Task: estimate the DFT-HSE06 result for the nitrogen–vacancy complex (NO–VO) in α-alumina (R-3c) (lowest-energy structure taken separately for each charge) (remark: not checked against measurements).
Answer: lowest principal value of the elastic dipole (positive if it expands the crystal) (charge +1, Fermi level at the valence band top) 0.7 eV, middle principal value of the elastic dipole (positive if it expands the crystal) (charge +1, Fermi level at the valence band top) 6.7 eV and highest principal value of the elastic dipole (positive if it expands the crystal) (charge +1, Fermi level at the valence band top) 15.2 eV

Q: What does DFT-HSE06 give for the fluorine–nitrogen complex (FO–NO) in o-hafnium oxide (Pca21) (lowest-energy structure taken separately for each charge) (remark: not checked against measurements)?
A: The lowest principal value of the elastic dipole (positive if it expands the crystal) (charge -2, Fermi level at the valence band top) is 2.2 eV, the middle principal value of the elastic dipole (positive if it expands the crystal) (charge -2, Fermi level at the valence band top) is 10.3 eV and the highest principal value of the elastic dipole (positive if it expands the crystal) (charge -2, Fermi level at the valence band top) is 21.3 eV.

Task: estimate the DFT-HSE06 result for interstitial Ti in zinc-blende GaAs (F-43m) (in its lowest form at each charge).
Answer: lowest principal value of the elastic dipole (positive if it expands the crystal) (charge +2, Fermi level at the valence band top) 6.9 eV, middle principal value of the elastic dipole (positive if it expands the crystal) (charge +2, Fermi level at the valence band top) 6.9 eV and highest principal value of the elastic dipole (positive if it expands the crystal) (charge +2, Fermi level at the valence band top) 7.8 eV

Q: What does DFT-HSE06 give for the hydrogen–hydrogen complex (H_{i}–H_{i}) in quartz-type germanium dioxide (lowest-energy structure taken separately for each charge) (remark: the pair may not be bound; not checked against measurements)?
A: The lowest principal value of the elastic dipole (positive if it expands the crystal) (charge +2, Fermi level at the valence band top) is -3.3 eV, the middle principal value of the elastic dipole (positive if it expands the crystal) (charge +2, Fermi level at the valence band top) is -0.7 eV and the highest principal value of the elastic dipole (positive if it expands the crystal) (charge +2, Fermi level at the valence band top) is 3.3 eV.

Task: estimate the DFT-PBEsol result for Sb on Co's site in hcp Co (P63/mmc) (remark: the same calculation in RPBE missed its lab check).
Answer: lowest principal value of the elastic dipole (positive if it expands the crystal) 11.2 eV, middle principal value of the elastic dipole (positive if it expands the crystal) 11.2 eV and highest principal value of the elastic dipole (positive if it expands the crystal) 12.8 eV

Q: What does HSEsol give for a zinc-on-silicon substitution (ZnSi) in low quartz (silica) (lowest-energy structure taken separately for each charge) (remark: not checked against measurements)?
A: The lowest principal value of the elastic dipole (positive if it expands the crystal) (charge -2, Fermi level at the valence band top) is -0.4 eV, the middle principal value of the elastic dipole (positive if it expands the crystal) (charge -2, Fermi level at the valence band top) is 0.1 eV and the highest principal value of the elastic dipole (positive if it expands the crystal) (charge -2, Fermi level at the valence band top) is 6.2 eV.

Q: What does DFT-r2SCAN give for F on O's site in HfSiO4 (I41/amd) (in its lowest form at each charge) (remark: a doubtful state; not checked against measurements)?
A: The lowest principal value of the elastic dipole (positive if it expands the crystal) (charge -1, Fermi level at the valence band top) is 3.2 eV, the middle principal value of the elastic dipole (positive if it expands the crystal) (charge -1, Fermi level at the valence band top) is 4.7 eV and the highest principal value of the elastic dipole (positive if it expands the crystal) (charge -1, Fermi level at the valence band top) is 17.0 eV.

Q: What does DFT-r2SCAN give for Cl on O's site in cubic Y2O3 (Ia-3) (in its lowest form at each charge) (remark: not checked against measurements)?
A: The lowest principal value of the elastic dipole (positive if it expands the crystal) (charge +1, Fermi level at the valence band top) is 5.1 eV, the middle principal value of the elastic dipole (positive if it expands the crystal) (charge +1, Fermi level at the valence band top) is 10.0 eV and the highest principal value of the elastic dipole (positive if it expands the crystal) (charge +1, Fermi level at the valence band top) is 17.9 eV.

Task: estimate the DFT-PBEsol result for a phosphorus-on-cobalt substitution (PCo) in B20 cobalt monosilicide (P213) (remark: not checked against measurements).
Answer: lowest principal value of the elastic dipole (positive if it expands the crystal) 4.8 eV, middle principal value of the elastic dipole (positive if it expands the crystal) 10.5 eV and highest principal value of the elastic dipole (positive if it expands the crystal) 18.5 eV

Q: What does DFT-HSE06 give for a tantalum-on-gallium substitution (TaGa) in IGZO (P2/m) (cation-ordered cell, minimum-energy defect configuration for every charge state) (remark: not checked against measurements)?
A: The lowest principal value of the elastic dipole (positive if it expands the crystal) (charge +2, Fermi level at the valence band top) is 6.0 eV, the middle principal value of the elastic dipole (positive if it expands the crystal) (charge +2, Fermi level at the valence band top) is 8.9 eV and the highest principal value of the elastic dipole (positive if it expands the crystal) (charge +2, Fermi level at the valence band top) is 19.2 eV.

Task: estimate the DD-r2SCAN result for a sulfur-on-oxygen substitution (SO) in β-gallium oxide (C2/m) (lowest-energy structure taken separately for each charge) (remark: not checked against measurements).
Answer: lowest principal value of the elastic dipole (positive if it expands the crystal) (charge 0) 10.7 eV, middle principal value of the elastic dipole (positive if it expands the crystal) (charge 0) 13.6 eV and highest principal value of the elastic dipole (positive if it expands the crystal) (charge 0) 18.8 eV

Task: estimate the RPBE result for an oxygen interstitial (O_{i}) in rocksalt titanium carbide (Fm-3m) (in the lowest-energy configuration along its migration path) (remark: not checked against measurements).
Answer: lowest principal value of the elastic dipole (positive if it expands the crystal) 6.2 eV, middle principal value of the elastic dipole (positive if it expands the crystal) 6.2 eV and highest principal value of the elastic dipole (positive if it expands the crystal) 24.2 eV

Q: What does DD-r2SCAN give for a technetium-on-indium substitution (TcIn) in bixbyite indium oxide (Ia-3) (lowest-energy structure taken separately for each charge) (remark: the supercell may bias an open shell's anisotropy; not checked against measurements)?
A: The lowest principal value of the elastic dipole (positive if it expands the crystal) (charge +3, Fermi level at the valence band top) is -0.3 eV, the middle principal value of the elastic dipole (positive if it expands the crystal) (charge +3, Fermi level at the valence band top) is 0.9 eV and the highest principal value of the elastic dipole (positive if it expands the crystal) (charge +3, Fermi level at the valence band top) is 2.3 eV.

Task: estimate the RPBE result for a gold-on-titanium substitution (AuTi) in C54 titanium disilicide (remark: not checked against measurements).
Answer: lowest principal value of the elastic dipole (positive if it expands the crystal) 1.0 eV, middle principal value of the elastic dipole (positive if it expands the crystal) 3.1 eV and highest principal value of the elastic dipole (positive if it expands the crystal) 6.2 eV

Q: What does DFT-r2SCAN give for a silver interstitial (Ag_{i}) in 4H-silicon carbide (P63mc) (in the lowest-energy configuration along its migration path) (remark: a rival form or path lies close; not checked against measurements)?
A: The lowest principal value of the elastic dipole (positive if it expands the crystal) (charge +1, Fermi level at the valence band top) is 22.4 eV, the middle principal value of the elastic dipole (positive if it expands the crystal) (charge +1, Fermi level at the valence band top) is 29.3 eV and the highest principal value of the elastic dipole (positive if it expands the crystal) (charge +1, Fermi level at the valence band top) is 29.3 eV.

Q: What does DFT-HSE06 give for a boron interstitial (B_{i}) in cubic diamond (carbon) (in the lowest-energy configuration along its migration path) (remark: a rival form or path lies close; the same calculation in r2SCAN missed its lab check)?
A: The lowest principal value of the elastic dipole (positive if it expands the crystal) (charge +1, Fermi level at the valence band top) is 14.7 eV, the middle principal value of the elastic dipole (positive if it expands the crystal) (charge +1, Fermi level at the valence band top) is 24.8 eV and the highest principal value of the elastic dipole (positive if it expands the crystal) (charge +1, Fermi level at the valence band top) is 57.7 eV.

Task: estimate the DD-r2SCAN result for F on O's site next to a vacancy of O in rutile SnO2 (P42/mnm) (in its lowest form at each charge) (remark: not checked against measurements).
Answer: lowest principal value of the elastic dipole (positive if it expands the crystal) (charge +1, Fermi level at the valence band top) -5.3 eV, middle principal value of the elastic dipole (positive if it expands the crystal) (charge +1, Fermi level at the valence band top) -0.4 eV and highest principal value of the elastic dipole (positive if it expands the crystal) (charge +1, Fermi level at the valence band top) 9.8 eV

Task: estimate the DFT-r2SCAN result for a hydrogen interstitial (H_{i}) in sinoite (disilicon dinitride oxide) (lowest-energy structure taken separately for each charge) (remark: not checked against measurements).
Answer: lowest principal value of the elastic dipole (positive if it expands the crystal) (charge -1, Fermi level at the valence band top) 0.6 eV, middle principal value of the elastic dipole (positive if it expands the crystal) (charge -1, Fermi level at the valence band top) 4.7 eV and highest principal value of the elastic dipole (positive if it expands the crystal) (charge -1, Fermi level at the valence band top) 11.7 eV

Task: estimate the DFT-PBEsol result for the rhenium–vacancy complex (ReTi–VTi) in titanium nitride (in the lowest-energy configuration along its migration path) (remark: a rival form or path lies close; not checked against measurements).
Answer: lowest principal value of the elastic dipole (positive if it expands the crystal) -5.0 eV, middle principal value of the elastic dipole (positive if it expands the crystal) -5.0 eV and highest principal value of the elastic dipole (positive if it expands the crystal) -3.6 eV

Task: estimate the DFT-HSE06 result for a sodium interstitial (Na_{i}) in hexagonal lanthanum oxide (in the lowest-energy configuration along its migration path) (remark: not checked against measurements).
Answer: lowest principal value of the elastic dipole (positive if it expands the crystal) (charge +1, Fermi level at the valence band top) 4.2 eV, middle principal value of the elastic dipole (positive if it expands the crystal) (charge +1, Fermi level at the valence band top) 4.2 eV and highest principal value of the elastic dipole (positive if it expands the crystal) (charge +1, Fermi level at the valence band top) 5.5 eV

Q: What does DFT-r2SCAN give for interstitial H in zinc-blende GaSb (F-43m) (in its lowest form at each charge) (remark: not checked against measurements)?
A: The lowest principal value of the elastic dipole (positive if it expands the crystal) (charge +1, Fermi level at the valence band top) is 4.5 eV, the middle principal value of the elastic dipole (positive if it expands the crystal) (charge +1, Fermi level at the valence band top) is 4.5 eV and the highest principal value of the elastic dipole (positive if it expands the crystal) (charge +1, Fermi level at the valence band top) is 6.9 eV.

Task: estimate the DFT-r2SCAN result for an yttrium-on-nickel substitution (YNi) in nickel disilicide (Fm-3m) (remark: not checked against measurements).
Answer: lowest principal value of the elastic dipole (positive if it expands the crystal) 6.4 eV, middle principal value of the elastic dipole (positive if it expands the crystal) 32.2 eV and highest principal value of the elastic dipole (positive if it expands the crystal) 32.2 eV

Q: What does DFT-r2SCAN give for a calcium interstitial (Ca_{i}) in gallium nitride (in the lowest-energy configuration along its migration path) (remark: not checked against measurements)?
A: The lowest principal value of the elastic dipole (positive if it expands the crystal) (charge +2, Fermi level at the valence band top) is 17.5 eV, the middle principal value of the elastic dipole (positive if it expands the crystal) (charge +2, Fermi level at the valence band top) is 28.6 eV and the highest principal value of the elastic dipole (positive if it expands the crystal) (charge +2, Fermi level at the valence band top) is 28.6 eV.

Task: estimate the DFT-HSE06 result for an arsenic interstitial (As_{i}) in silicon (lowest-energy structure taken separately for each charge).
Answer: lowest principal value of the elastic dipole (positive if it expands the crystal) (charge -1, Fermi level at the valence band top) 3.0 eV, middle principal value of the elastic dipole (positive if it expands the crystal) (charge -1, Fermi level at the valence band top) 6.0 eV and highest principal value of the elastic dipole (positive if it expands the crystal) (charge -1, Fermi level at the valence band top) 24.0 eV

Q: What does DFT-HSE06 give for a fluorine interstitial (F_{i}) in anatase titanium dioxide (in the lowest-energy configuration along its migration path) (remark: a rival form or path lies close; not checked against measurements)?
A: The lowest principal value of the elastic dipole (positive if it expands the crystal) (charge +1, Fermi level at the valence band top) is 5.2 eV, the middle principal value of the elastic dipole (positive if it expands the crystal) (charge +1, Fermi level at the valence band top) is 6.6 eV and the highest principal value of the elastic dipole (positive if it expands the crystal) (charge +1, Fermi level at the valence band top) is 7.2 eV.

Task: estimate the DD-r2SCAN result for F on O's site next to interstitial H in monoclinic ZrO2 (P21/c) (in its lowest form at each charge) (remark: the pair may not be bound; not checked against measurements).
Answer: lowest principal value of the elastic dipole (positive if it expands the crystal) (charge +2, Fermi level at the valence band top) -5.6 eV, middle principal value of the elastic dipole (positive if it expands the crystal) (charge +2, Fermi level at the valence band top) 1.3 eV and highest principal value of the elastic dipole (positive if it expands the crystal) (charge +2, Fermi level at the valence band top) 8.7 eV

Task: estimate the DFT-r2SCAN result for a silver-on-hafnium substitution (AgHf) in HZO (Pc) (ordered alloy, lowest-energy configuration for each charge state) (remark: not checked against measurements).
Answer: lowest principal value of the elastic dipole (positive if it expands the crystal) (charge -3, Fermi level at the valence band top) 10.0 eV, middle principal value of the elastic dipole (positive if it expands the crystal) (charge -3, Fermi level at the valence band top) 19.8 eV and highest principal value of the elastic dipole (positive if it expands the crystal) (charge -3, Fermi level at the valence band top) 22.3 eV

Q: What does DFT-HSE06 give for a boron-on-silicon substitution (BSi) in beta-silicon nitride (lowest-energy structure taken separately for each charge) (remark: the supercell may bias an open shell's anisotropy; not checked against measurements)?
A: The lowest principal value of the elastic dipole (positive if it expands the crystal) (charge 0) is -15.7 eV, the middle principal value of the elastic dipole (positive if it expands the crystal) (charge 0) is -8.8 eV and the highest principal value of the elastic dipole (positive if it expands the crystal) (charge 0) is -7.3 eV.

Task: estimate the DFT-HSE06 result for Cl on O's site next to interstitial H in Cu2O (Pn-3m) (in its lowest form at each charge) (remark: the supercell may bias an open shell's anisotropy; not checked against measurements).
Answer: lowest principal value of the elastic dipole (positive if it expands the crystal) (charge +1, Fermi level at the valence band top) 5.6 eV, middle principal value of the elastic dipole (positive if it expands the crystal) (charge +1, Fermi level at the valence band top) 6.7 eV and highest principal value of the elastic dipole (positive if it expands the crystal) (charge +1, Fermi level at the valence band top) 11.3 eV

Q: What does HSEsol give for Bi on Zn's site in wurtzite ZnO (P63mc) (in its lowest form at each charge) (remark: not checked against measurements)?
A: The lowest principal value of the elastic dipole (positive if it expands the crystal) (charge +3, Fermi level at the valence band top) is 17.0 eV, the middle principal value of the elastic dipole (positive if it expands the crystal) (charge +3, Fermi level at the valence band top) is 24.4 eV and the highest principal value of the elastic dipole (positive if it expands the crystal) (charge +3, Fermi level at the valence band top) is 24.4 eV.

Q: What does DFT-r2SCAN give for Rh on Mo's site in alpha-MoSi2 (I4/mmm) (remark: not checked against measurements)?
A: The lowest principal value of the elastic dipole (positive if it expands the crystal) is -4.9 eV, the middle principal value of the elastic dipole (positive if it expands the crystal) is 0.8 eV and the highest principal value of the elastic dipole (positive if it expands the crystal) is 0.8 eV.

Task: estimate the DFT-r2SCAN result for As on N's site in wurtzite AlN (P63mc) (in its lowest form at each charge) (remark: the spin is unsure; not checked against measurements).
Answer: lowest principal value of the elastic dipole (positive if it expands the crystal) (charge +2, Fermi level at the valence band top) 14.0 eV, middle principal value of the elastic dipole (positive if it expands the crystal) (charge +2, Fermi level at the valence band top) 21.2 eV and highest principal value of the elastic dipole (positive if it expands the crystal) (charge +2, Fermi level at the valence band top) 28.0 eV